Simulation summary

Crystal, Symmetry, Case, Functional, Remark, Result
AlNi, Pm-3m, Re substituting for Al (Re_Al), RPBE on r²SCAN geometries, not checked against measurements, "defect formation energy of dissolved Re, chemical potentials fixed by bulk Re and bulk Al 2.54 eV"
Ni3Si, Pm-3m, "In substituting for Ni (In_Ni), element-rich limits at μi = μi(pure element) or where a vacancy formation energy reaches zero, other compounds neglected", PBEsol on r²SCAN geometries, not checked against measurements, "defect formation energy of dissolved In, Ni-rich chemical potentials, bulk In reference 1.92 eV; defect formation energy of dissolved In, Si-rich chemical potentials, bulk In reference 1.21 eV"
NTa2, P-31m, W in an interstitial position (W_i), RPBE on r²SCAN geometries, not checked against measurements, W defect formation energy (reference: elemental bulk W) 7.68 eV
single Co interstitial in amorphous SiO2 containing one OH group for every six Si atoms, -, "q = +1, midgap Fermi level, mean over the most stable site in each supercell", r²SCAN, not checked against measurements; the glass is a bond-switching model, formation energy in the Co-rich limit (bulk Co reference) 2.14 eV; dissolution energy with respect to a free Co atom -2.49 eV
RuSi, Pm-3m, "Sc substituting for Ru (Sc_Ru), element-rich limits at μi = μi(pure element) or where a vacancy formation energy reaches zero, other compounds neglected", RPBE on r²SCAN geometries, not checked against measurements; may not be converged with the cell's size, "defect formation energy of dissolved Sc, Ru-rich chemical potentials, bulk Sc reference 1.09 eV; defect formation energy of dissolved Sc, Si-rich chemical potentials, bulk Sc reference 0.62 eV"
ZrSi2, Cmcm, interstitial Os, PBEsol on r²SCAN geometries, not checked against measurements, Os defect formation energy (reference: elemental bulk Os) -0.02 eV
B2Zr, P6/mmm, "one O atom captured by the B monovacancy, O adjacent to 1 B, relative to the vacancy-free host and O2 gas, pure B as reservoir for the removed B", r²SCAN, not checked against measurements, dissolution energy neglecting zero-point vibrations 1.40 eV; ZPE-corrected solution energy 1.44 eV
B2Hf, P6/mmm, Li in an interstitial position (Li_i), PBEsol on r²SCAN geometries, not checked against measurements; may not be converged with the cell's size, Li defect formation energy (reference: elemental bulk Li) 6.62 eV